First-principles data

DD-r2SCANH with spin-orbit coupling gives magnesium cadmium zinc sulfide (Mg2CdZnS4) (space group I-42m, #121) a calculated electronic band gap of 4.25 eV.
HSE06 hybrid DFT predicts that barium indium phosphide (Ba3In2P4) (space group C2/c, #15) has a calculated smallest direct gap of 1.82 eV.
HSE06 hybrid DFT predicts that SrPbGeO5 (space group C2/c, #15) has a calculated smallest direct gap of 3.10 eV.
HSE06 hybrid DFT gives manganese indium aluminum sulfide (MnInAlS4) (space group I-4, #82) a calculated electronic band gap of 3.27 eV.